When an O atom (bonded to 4 In; 3.97 Å from the defect) at interstitial H (charge +1; as a hydroxyl; nearest metals Ga at 2.5 Å, In at 2.7 Å, In at 2.8 Å, Ga at 3.1 Å and In at 3.1 Å) in a-In-Ga-O (cation ratio In:Ga = 2:1) is calculated with HSE06 on r²SCAN geometries (remark: such values missed their lab check; a learned potential made the glass; includes a lasting rearrangement of the glass), the ¹⁷O quadrupolar coupling constant C_Q is -3.78 MHz. When an O atom (bonded to 1 In and 3 Zn at 2.01 to 2.18 Å) in amorphous In-Zn oxide (In:Zn = 1:3) (defect-free, quenched sample 5) is calculated with HSE06 on r²SCAN geometries (remark: such values missed their lab check; a learned potential made the glass), the ¹⁷O quadrupolar coupling constant C_Q is -3.10 MHz.